Crystal & System & Functional & Remark & ¹⁷O quadrupolar coupling constant C_Q [MHz] & η (EFG) \\
\hline
a-InGaZnO$_{4}$ at a low density of 5.53 g/cm³ & O atom (bonded to 2 In and 1 Ga at 1.89 to 2.16 Å), defect-free, quenched sample 7 & DFT-r2SCAN & such values missed their lab check; a learned potential made the glass & 5.54 & 0.57 \\